CuMn₂Te₄ [Fd-3m] by r²SCAN => heat of formation -0.38 eV atom⁻¹
YAl₂Si₂ [P-3m1] by r²SCAN => elastic shear modulus 46 GPa, Young's modulus E 117 GPa